formula & space group & functional & result \\
\hline
CCrNTi & Cm & LDA & density of states N(E) averaged over approximately E$_F$ ± 0.4 eV 0.538 states/eV per atom; largest single-site spin moment (m$_{max}$) 1.415 μ_B \\
Ca4Mg7Zn & Amm2 & rSCAN & density of states N(E) averaged over approximately E$_F$ ± 0.4 eV 0.600 states/eV per atom \\